Simulation summary

r2SCAN predicts that the neutral S vacancy (VS) in MnZr6S2 (space group P31m) (relative to the pure elements, supercell of 27 atoms) (remark: doubtful: it includes the strain energy of another functional's geometry) has a defect formation energy of 4.82 eV.
r2SCAN gives a neutral Al-on-Nb antisite (next to 1 C and 3 N) in Nb3AlC2N2 (space group P3m1) (32-atom cell, from the pure elements) a defect formation energy of -1.07 eV.